DFT results

With TASK, we obtain for a vacancy on the Ge site near the interface of SiO2 and relaxed Si0.25Ge0.75 (001) (Si0.25Ge0.75 side of interface 2, d = 4.7 Å, NN = 3 Ge + 1 Si) (remark: one site in one model; includes a wider rearrangement of the stack; not converged with the cell's size; the same calculation in HSE06 missed its lab check) an energy of the 0/-1 transition level relative to the valence-band edge of Si0.25Ge0.75 of 0.04 eV.